Simulation summary

When Zn4O3S [I-42m] (under 8 GPa) is calculated with DFT-r2SCAN (remark: without LO-TO splitting), the highest-frequency Γ mode without LO–TO splitting is 547 1/cm.
When TiNi2 intermetallic [Cmcm] (+1% [010] uniaxial strain) is calculated with DFT-HSE06 (remark: without LO-TO splitting), the highest-frequency Γ mode without LO–TO splitting is 296 1/cm.
We ran DFT-HSE06 on the lutetium scandium sulfide LuSc2S3 [P-3m1] (remark: without LO-TO splitting) and found that its highest-frequency Γ mode without LO–TO splitting is 326 1/cm.
When Sr2SH2 [I4/mmm] is calculated with DFT-r2SCAN, the formation energy is -1.3 eV per atom.
We ran DFT-HSE06 on LaAuZn intermetallic [P-6m2] and found that its calculated energy gap is 0.0 eV.
We ran DFT-r2SCAN on Mg2Sn3O8 [C2/m] and found that its formation energy is -2.1 eV per atom.
When the rubidium tantalum niobium oxide Rb4Ta3NbO12 [Im-3m] (lattice fixed to that of K4Ta3NbO12) is calculated with DFT-PBEsol (remark: without LO-TO splitting), the highest-frequency Γ mode without LO–TO splitting is 874 1/cm.
We ran MACE-MPA-0 (machine-learned potential) on WAl5 intermetallic [R32] (remark: without LO-TO splitting) and found that its highest-frequency Γ mode without LO–TO splitting is 336 1/cm.